First-principles data

Calculations on adsorbed Al(N(CH3)2)(CH3)2 on the Al-terminated (110) facet of Al3Ta with detailed balance with unit sticking on r²SCAN+rVV10//rev-vdW-DF2 (remark: the same calculation in rev-vdW-DF2 missed its lab check on binding energies; some starts fell apart, so it may be short-lived) yield a log10 of the desorption rate constant in s⁻¹ at 200 °C of -2.8, a log10 of the desorption rate constant in s⁻¹ at 300 °C of 1.1 and a log10 of the desorption rate constant in s⁻¹ at 400 °C of 3.8.

With detailed balance with unit sticking on rev-vdW-DF2, we obtain for BCl3 adsorbed on Mo(321) (remark: this method missed its lab check on binding energies; some starts fell apart, so it may be short-lived) a log10 of the desorption rate constant in s⁻¹ at 200 °C of -8.2, a log10 of the desorption rate constant in s⁻¹ at 300 °C of -4.0 and a log10 of the desorption rate constant in s⁻¹ at 400 °C of -1.0.

With detailed balance with unit sticking on optB88-vdW//rev-vdW-DF2, we obtain for Pt(111) with adsorbed HCHO (remark: the same calculation in rev-vdW-DF2 missed its lab check on binding energies) a log10 of the desorption rate constant in s⁻¹ at 200 °C of 11.2, a log10 of the desorption rate constant in s⁻¹ at 300 °C of 12.2 and a log10 of the desorption rate constant in s⁻¹ at 400 °C of 12.9.

With detailed balance with unit sticking on RPBE//rev-vdW-DF2, we obtain for HCN on the mixed hafnium/nitrogen-terminated HfN (100) surface (remark: the same calculation in rev-vdW-DF2 missed its lab check on binding energies; the program warned about an electronic state) a log10 of the desorption rate constant in s⁻¹ at 200 °C of 3.5, a log10 of the desorption rate constant in s⁻¹ at 300 °C of 5.7 and a log10 of the desorption rate constant in s⁻¹ at 400 °C of 7.3.

Calculations on SiH3F on the Si-terminated C49-TiSi2(021) surface (a < c < b) with detailed balance with unit sticking on rev-vdW-DF2 (remark: this method missed its lab check on binding energies) yield a log10 of the desorption rate constant in s⁻¹ at 200 °C of 12.3, a log10 of the desorption rate constant in s⁻¹ at 300 °C of 12.8 and a log10 of the desorption rate constant in s⁻¹ at 400 °C of 13.1.

Calculations on Ru(0001) with adsorbed HF with detailed balance with unit sticking on optB88-vdW//rev-vdW-DF2 (remark: the same calculation in rev-vdW-DF2 missed its lab check on binding energies) yield a log10 of the desorption rate constant in s⁻¹ at 200 °C of 11.7, a log10 of the desorption rate constant in s⁻¹ at 300 °C of 12.0 and a log10 of the desorption rate constant in s⁻¹ at 400 °C of 12.2.

With detailed balance with unit sticking on rev-vdW-DF2, we obtain for atomic F adsorbed on Ru/Si-terminated CsCl-type RuSi(110) (remark: this method missed its lab check on binding energies) a log10 of the desorption rate constant in s⁻¹ at 200 °C of -35.1, a log10 of the desorption rate constant in s⁻¹ at 300 °C of -26.4 and a log10 of the desorption rate constant in s⁻¹ at 400 °C of -20.4.

Calculations on C2H2 adsorbed on Rh(111) with detailed balance with unit sticking on r²SCAN+rVV10//rev-vdW-DF2 (remark: the same calculation in rev-vdW-DF2 missed its lab check on binding energies; the slab's lower magnetic state isn't used) yield a log10 of the desorption rate constant in s⁻¹ at 200 °C of -16.2, a log10 of the desorption rate constant in s⁻¹ at 300 °C of -10.4 and a log10 of the desorption rate constant in s⁻¹ at 400 °C of -6.4.